Computed values

Within RPBE, the bound vacancy–argon pair in Co (Fm-3m) (ferromagnetic, Ar next to 12 Co) is found to have a ħω_min of the three Ar normal modes (frozen host) of 16 meV, an Ar vibrational energy ħω (middle of three modes, frozen host lattice) of 16 meV and a highest vibrational mode energy ħω of Ar (host atoms fixed) of 16 meV.